First-principles data

With LC-ωPBE-D3(BJ)/SMD//B3LYP-D4, we obtain for the aqueous cleavage of the Si-O bond of Si(OH)3-OPO(OH)2 (a cluster model of phosphosilicate glass) by water (helped by H3PO4) (3 further explicit waters, etchant at 1 mol/L, an alternative to the lowest path found, associative path) (remark: this method missed its lab check) a free energy of activation ΔG_act (25 °C, max. rise from reactants or any prior minimum) of 65.2 kJ mol⁻¹.
With HSE06, we obtain for the boron-oxygen pair (B_Si–O_N) in β-Si3N4 (charge -1, spin 1/2, on the N site with 3 Si at a mean 1.74 Å, about C1 symmetry, nucleus: N with 3 Si at 1.71 to 1.74 Å, 2.86 Å from the atom with the most spin) (remark: this charge is never the stable one) a Np↑ − Np↓ in the atom's PAW sphere of 0.011 electrons.
Calculations on the gas-phase dissociative electron attachment e⁻ + SnMe3(OH) → SnMe2(OH)⁻ + CH3 with ωB97M-V//ωB97X-D3(BJ) (remark: not checked against measurements) yield a 0 K thermochemical limit for the reaction of 1.06 eV.
With ωB97X-D3(BJ), we obtain for the reactant complex of the gas-phase reaction HfCpCl3 + Si(OH)(CH3)(OSiH3)2 → Hf(OSi(CH3)(OSiH3)2)Cl3 + CpH (singlet; second reactant: a molecular model of a silanol beside a methyl; surface modeled: a low-k organosilicate) a r_H–C (bond formed during the reaction) of 3.41 Å and a Mayer bond order (MBO) of the H–C bond created during the reaction of 0.00.
With spin-polarized r²SCAN+rVV10 on geometries relaxed without spin, we obtain for a short-circuited metal-ferroelectric-metal capacitor of P4mm BaTiO3(001) with RuO2-terminated SrRuO3(001) as the metal (17 cation planes thick, ending in BaO, cubic perovskite SrRuO3 strained to fit the film, abrupt single-domain model, with Sr in place of all the outermost cations at its top interface, polarized toward the top interface) (remark: the same calculation in HSE06 missed its lab check; sensitive to spin) a φBn at the interface where P points from the electrode into the film of 0.95 eV, an EC − EF at the interface that the polarisation points towards of 0.22 eV, a Φp (P pointing away from the interface) of 1.26 eV and an EF − EV at the interface that the polarisation points towards of 1.98 eV.
With HSE06-D3(BJ)//r²SCAN+rVV10, we obtain for the reaction OH* + CF3COOH → O2CCF3* + H2O (surface group's replacement) on hydroxylated anatase TiO2(001) with 4.7×10¹⁴ cm⁻² terminal OH groups (surface cell area 1.28 nm²) (remark: not checked against measurements; a higher saddle may lie on the way; the saddle covers only a later part of the step) an activation energy from the adsorbed state of 0.18 eV, an ETS relative to separated reactants of -0.74 eV, a reverse activation energy from the adsorbed products of -0.04 eV and an energetic span δE, max(Ej − Ei) with state j after state i, desorption included of 0.96 eV.
With ωB97X-D3(BJ), we obtain for gaseous FeH(CO)4 (name: tetracarbonylhydridoiron) a lowest net spin Nα − Nβ on one CO ligand (Hirshfeld partitioning) of 0.01 and a highest Hirshfeld spin population among the CO ligands of 0.07.
Calculations on a free-standing 0.84 nm diameter [100] nanowire of Ir (Fm-3m) (15 atoms per repeat) with RPBE on rescaled r²SCAN geometries (remark: this method missed its lab check on elements' work functions; the relaxation wasn't fully converged) yield a work function of 4.83 eV.
With PBE0-D3(BJ)//ωB97X-D3(BJ), we obtain for the gas-phase dissociative electron attachment e⁻ + TiCl2(NEtMe) → TiCl(NEtMe)⁻ (rearranged) + Cl (remark: not checked against measurements) a 0 K thermochemical limit for the reaction of 4.26 eV.
With r²SCAN+rVV10, we obtain for AlCl3 adsorbed on Si0.5Ge0.5(100), with OH on each dimer's Si and H on its Ge, on alternate sides of the row (coverage 0.82 per nm², intact) (remark: one random arrangement of the alloy) a shortest adsorbate–surface Al–O distance of 1.85 Å, a closest H···Cl hydrogen-bonding contact, surface O-H as donor of 2.32 Å and a largest Al-Cl bond length change, adsorbed minus free molecule of 0.065 Å.
Calculations on hydrolytic Si–N scission mediated by aqueous H2SO4 in a Si(NH2)3-NHSiH3 cluster representing silicon nitride (reactants plus 3 explicit H2O, preformed etchant complex conc. 1 M, associative mechanism) with LC-ωPBE-D3(BJ)/SMD//B3LYP-D4 (remark: this method missed its lab check; the vibrations don't confirm a saddle) yield a Gibbs energy of the sixth transition state relative to the separated reactants (H transfer, 25 °C) of -92.6 kJ/mol.
With r2SCAN, we obtain for an interstitial carbon atom in HfSi2 (No. 63) (remark: not checked against measurements) a formation energy relative to the most stable C site in the extreme Hf-rich limit, where a native defect has zero formation energy of 0.88 eV, a formation energy relative to the most stable C site in the extreme Si-rich limit, where a native defect has zero formation energy of 0.92 eV and a defect formation energy relative to the lowest-energy C site, with chemical potentials halfway between their extremes of 0.42 eV.
Calculations on a substitutional Pt atom in the topmost atomic layer of the stepped Mo(321) surface with r²SCAN+rVV10 on rescaled rev-vdW-DF2 geometries (remark: the same calculation in rev-vdW-DF2 missed its lab check on pure metals) yield a Pt_Mo defect formation energy with chemical potentials from solid Pt and solid Mo of -1.25 eV and an energy of the impurity at this site relative to the same kind of site 4.0 Å deep (negative means more stable here) of -1.54 eV.
With r²SCAN+rVV10, we obtain for isolated K atom on a suspended pristine 1H-MoTe2 monolayer (remark: not checked against measurements) a cross-layer diffusion barrier starting at the landing site of 5.50 eV.
With r²SCAN+rVV10, we obtain for SiH3(NiPr2)/H(1 ML, fcc)/Ru(0001) (molecular adsorbate, areal density 0.99 nm⁻²) (remark: not checked against measurements) an adsorption energy, negative when adsorption is favourable of -0.65 eV.
Calculations on [Ni(C6H5O)(H2O)5]+ in aqueous media (octahedral, triplet, ligand bound by 1 phenolic O; ligand, in any protonation state: phenolate) with ωB97M-V/SMD//B3LYP-D4 with no outer waters yield a HOMO energy level (E_HOMO) of -8.001 eV, an E_LUMO (possibly a diffuse state) of 0.508 eV, a ΔG_solv (implicit solvent) of -327.7 kJ mol⁻¹ and a dipole moment in the center-of-mass frame of 12.17 D.